DFT results

[r²SCAN+rVV10//rev-vdW-DF2] the reaction Hhfac* → hfac* + H* on Rh(111), Hhfac: hexafluoroacetylacetone (enol), hfac: hexafluoroacetylacetonate (remark: the same calculation in rev-vdW-DF2 missed its lab check; the slab's lower magnetic state isn't used): forward activation barrier from the adsorbed reactant = 0.89 eV, apparent activation energy relative to the gas-phase reactant = -1.65 eV
[rev-vdW-DF2] SiH3* dissociation to SiH2* + H* at the (110) surface of tungsten (remark: this method missed its lab check): forward activation barrier from the adsorbed reactant = 0.05 eV
[rev-vdW-DF2] CHCHCO* dissociation to CCHCO* + H* at the (0001) surface of cobalt (remark: this method missed its lab check): forward activation barrier from the adsorbed reactant = 0.53 eV
[RPBE//rev-vdW-DF2] cleavage of iodine from surface-bound SiIOCH3, with SiOCH3 and I both staying adsorbed, on NbSi2(10-12) terminated by silicon (remark: the surface itself rearranges; the top lies below the separated reactants or products): forward activation barrier from the adsorbed reactant = -0.08 eV
[r²SCAN+rVV10//rev-vdW-DF2] the reaction AlHI* → AlH* + I* on Mo(110) (remark: the same calculation in rev-vdW-DF2 missed its lab check; an adsorbate has partly split): forward activation barrier from the adsorbed reactant = 0.04 eV
[r²SCAN+rVV10//rev-vdW-DF2] reaction TiCpNCl2* → TiCpCl2* + N* on N/Ti-terminated TiN(100) (remark: the same calculation in rev-vdW-DF2 missed its lab check; DFT didn't follow the whole path): forward activation barrier from the adsorbed reactant = 2.18 eV
[rev-vdW-DF2] cleavage of fluorine from surface-bound SiH2F, with SiH2 and F both staying adsorbed, on Mo3Si(110) terminated by silicon (remark: this method missed its lab check): forward activation barrier from the adsorbed reactant = 0.36 eV
[rev-vdW-DF2] reaction Ni(acac)* → Ni(CH3C(O)CC(CH3)O)* + H* on Al/Ni-terminated NiAl(110), acac: acetylacetonate (remark: this method missed its lab check; the barrier may be too low, as DFT didn't follow the whole path): forward activation barrier from the adsorbed reactant = 1.05 eV
[r²SCAN+rVV10//rev-vdW-DF2] the reaction HCO* → CH* + O* on Si-terminated CoSi2(111) (remark: the same calculation in rev-vdW-DF2 missed its lab check): forward activation barrier from the adsorbed reactant = 1.09 eV
[r²SCAN+rVV10//rev-vdW-DF2] reaction Ir(MeCp)(chd)* → Ir(cyclo[CH2CHCHCHCHCH])(MeCp)* + H* on Ir(111) precovered with 5.6 NH per nm², 1.61 nm² cell, chd: 1,3-cyclohexadiene (remark: the same calculation in rev-vdW-DF2 missed its lab check on clean surfaces' barriers; the layer has a lower arrangement that the search missed; the search may have missed a lower arrangement of the layer): forward activation barrier from the adsorbed reactant = 1.11 eV, apparent activation energy relative to the gas-phase reactant = -0.10 eV
[RPBE//rev-vdW-DF2] cleavage of iodine from surface-bound Al(CH3)I, with Al(CH3) and I both staying adsorbed, on Al3Ti(110) terminated by aluminum: forward activation barrier from the adsorbed reactant = 0.04 eV
[optB88-vdW//rev-vdW-DF2] elementary step CH3NC(CH2)NCH2* + * → CH3NC(CH2)N* + CH2* on Si-terminated NiSi2(111) (remark: the same calculation in rev-vdW-DF2 missed its lab check): forward activation barrier from the adsorbed reactant = 1.06 eV
[RPBE//rev-vdW-DF2] the reaction Ru(chd)(CO)2* → Ru(CO)2* + chd* on Ru/Si-terminated CsCl-type RuSi(110), chd: 1,3-cyclohexadiene: forward activation barrier from the adsorbed reactant = 1.44 eV
[RPBE//rev-vdW-DF2] cleavage of iodine from surface-bound TaI5, with TaI4 and I both staying adsorbed, on TaSi2(10-12) terminated by silicon (remark: the saddle has no imaginary mode on a rigid slab; the saddle is mainly another motion than the bond's breaking; further bonds break past the saddle): forward activation barrier from the adsorbed reactant = 0.13 eV, apparent activation energy relative to the gas-phase reactant = -0.68 eV
[RPBE//rev-vdW-DF2] the reaction SiClF3* → SiClF2* + F* on Si-terminated MnP-type RhSi(011) (axes b < a < c) (remark: the reactant is unbound in this method, so this means little): forward activation barrier from the adsorbed reactant = 1.06 eV
[r²SCAN+rVV10//rev-vdW-DF2] reaction HCl* → Cl* + H* on Si-terminated TiSi(210) (axes b < c < a) (remark: the same calculation in rev-vdW-DF2 missed its lab check; the saddle is mainly another motion than the bond's breaking): forward activation barrier from the adsorbed reactant = 0.01 eV, apparent activation energy relative to the gas-phase reactant = -0.50 eV
[optB88-vdW//rev-vdW-DF2] the reaction Al(N(CH3)2)(EtCp)* → Al(EtCp)* + N(CH3)2* on Al-terminated RuAl(100) (remark: the same calculation in rev-vdW-DF2 missed its lab check; the top lies below the separated reactants or products): forward activation barrier from the adsorbed reactant = 0.91 eV
[r²SCAN+rVV10//rev-vdW-DF2] bond-breaking step N2O* → N2* + oxygen adatom on ruthenium (0001) with a preadsorbed CO density of 7.9 nm⁻², 1.02 nm² surface supercell (remark: the same calculation in rev-vdW-DF2 missed its lab check on clean surfaces' barriers): forward activation barrier from the adsorbed reactant = 0.38 eV, ETS − E(separately adsorbed products) = 3.12 eV, apparent activation energy relative to the gas-phase reactant = -0.70 eV, transition-state destabilization relative to the clean surface, both energies referenced to the gas (positive = less stable) = 0.74 eV
[r²SCAN+rVV10//rev-vdW-DF2] H transfer from adsorbed CNH to the Mo/Si-terminated tetragonal MoSi2(110) surface to give CN* and H* (remark: the same calculation in rev-vdW-DF2 missed its lab check): forward activation barrier from the adsorbed reactant = 1.26 eV
[optB88-vdW//rev-vdW-DF2] cleavage of hydrogen from surface-bound AlHI2, with AlI2 and H both staying adsorbed, on Al3Ta(110) terminated by aluminum (remark: the same calculation in rev-vdW-DF2 missed its lab check; the top lies below the separated reactants or products): forward activation barrier from the adsorbed reactant = 0.56 eV, apparent activation energy relative to the gas-phase reactant = -1.92 eV
[optB88-vdW//rev-vdW-DF2] CHC* → CH* + C* reaction on aluminum-terminated θ-CuAl2(001) (remark: the same calculation in rev-vdW-DF2 missed its lab check; the surface itself rearranges): forward activation barrier from the adsorbed reactant = 0.95 eV
[optB88-vdW//rev-vdW-DF2] the reaction CH2C* → CH2* + C* on Ni/Si-terminated NiSi(111) (remark: the same calculation in rev-vdW-DF2 missed its lab check; the saddle has no imaginary mode on a rigid slab): forward activation barrier from the adsorbed reactant = 2.25 eV
[r²SCAN+rVV10//rev-vdW-DF2] CH3OH* dissociation into CH3* and OH* on the Co/Si-terminated CoSi(100) surface (remark: the same calculation in rev-vdW-DF2 missed its lab check; the energy of spin polarization is rev-vdW-DF2's; the slab's lower magnetic state isn't used): forward activation barrier from the adsorbed reactant = 1.62 eV, apparent activation energy relative to the gas-phase reactant = 0.62 eV
[optB88-vdW//rev-vdW-DF2] the reaction W(CO)3* → W(CO)2* + CO* on Si-terminated tetragonal WSi2(112) (remark: the same calculation in rev-vdW-DF2 missed its lab check): forward activation barrier from the adsorbed reactant = 0.78 eV